Computed values

Calculations on an O atom (bonded to 1 In and 2 Ga; 3.40 Å from the defect) at interstitial H (charge -1; as H on metal; nearest metals Ga at 1.7 Å, Zn at 1.8 Å, Zn at 2.7 Å, Ga at 3.0 Å and Ga at 3.1 Å) in amorphous multicomponent oxide with In, Ga and Zn cations in a mole ratio of 2:2:1 with HSE06 on r²SCAN geometries (remark: such values missed their lab check; a learned potential made the glass; usually not the lowest form at this charge) yield a quadrupole coupling C_Q of ¹⁷O of -5.93 MHz.
With HSE06 on r²SCAN geometries, we obtain for an O atom (bonded to 4 In; 3.80 Å from the defect) at interstitial H (charge -1; as H on metal; nearest metals In at 1.8 Å, In at 2.1 Å, In at 2.8 Å, In at 2.8 Å and In at 2.8 Å) in amorphous multicomponent oxide with In, Ga and Zn cations in a mole ratio of 10:1:1 (remark: such values missed their lab check; a learned potential made the glass; usually not the lowest form at this charge) a quadrupole coupling C_Q of ¹⁷O of 2.84 MHz.
With LAK on r²SCAN geometries, we obtain for an O atom (bonded to 2 In and 2 Ga; 2.70 Å from the defect) at interstitial H (charge -1; as a hydroxyl; nearest metals Ga at 2.5 Å, Zn at 2.6 Å, Zn at 2.7 Å, In at 2.7 Å and Zn at 2.8 Å) in amorphous InGaZnO4 quenched at 270 K/ps (remark: such values missed their lab check; a learned potential made the glass; it may ionize in a larger cell; metals trap two of the electrons, and in HSE06 such forms are almost never as stable as charge +1; includes a lasting rearrangement of the glass) a quadrupole coupling C_Q of ¹⁷O of 4.01 MHz.
With r²SCAN, we obtain for an O atom (bonded to 3 In and 1 Ga; 3.94 Å from the defect) at an O vacancy (charge +2; the missing O was bonded to 3 In and 1 Zn; nearest metals Zn at 1.9 Å, In at 1.9 Å, In at 2.6 Å, In at 2.9 Å and In at 3.0 Å) in amorphous multicomponent oxide with In, Ga and Zn cations in a mole ratio of 3:1:2 (remark: such values missed their lab check; a learned potential made the glass; the sign means little, as η is near 1) a quadrupole coupling C_Q of ¹⁷O of 2.36 MHz and a field-gradient asymmetry η of 0.93.
With LAK on r²SCAN geometries, we obtain for an O atom (bonded to 4 In; 3.43 Å from the defect) at interstitial H (charge -1; as H on metal; nearest metals In at 1.9 Å, In at 2.1 Å, In at 2.9 Å, In at 3.2 Å and In at 3.7 Å) in amorphous In-Ga-Zn oxide (In:Ga:Zn = 3:1:1) (remark: such values missed their lab check; a learned potential made the glass; usually not the lowest form at this charge; includes a lasting rearrangement of the glass) a quadrupole coupling C_Q of ¹⁷O of -2.81 MHz.
With r²SCAN, we obtain for an O atom (bonded to 2 In, 1 Ga and 1 Zn; 3.24 Å from the defect) at an O vacancy holding two H (charge +2; as one H on metal and a hydroxyl; the missing O was bonded to 1 In and 2 Ga; nearest metals Ga at 2.0 Å, In at 2.0 Å, Ga at 2.5 Å, Zn at 3.5 Å and Ga at 3.5 Å) in amorphous multicomponent oxide with In, Ga and Zn cations in a mole ratio of 2:3:1 (remark: such values missed their lab check; a learned potential made the glass; the sign means little, as η is near 1) a quadrupole coupling C_Q of ¹⁷O of 3.99 MHz and a field-gradient asymmetry η of 0.94.
Calculations on an O atom (bonded to 3 Ga and 1 Zn at 1.87 to 2.14 Å) in a-GaZnO (Ga:Zn = 5:1) (defect-free quenched configuration #1) with LAK on r²SCAN geometries (remark: such values missed their lab check; a learned potential made the glass) yield a quadrupole coupling C_Q of ¹⁷O of 1.74 MHz.
Calculations on an O atom (bonded to 3 In and 1 Zn; 2.61 Å from the defect) at an O vacancy (charge +2; the missing O was bonded to 2 In and 2 Zn; nearest metals Zn at 2.3 Å, In at 2.5 Å, In at 2.7 Å, Zn at 3.1 Å and Zn at 3.2 Å) in amorphous In-Zn oxide (In:Zn = 1:1) with HSE06 on r²SCAN geometries (remark: such values missed their lab check; a learned potential made the glass) yield a quadrupole coupling C_Q of ¹⁷O of 2.37 MHz.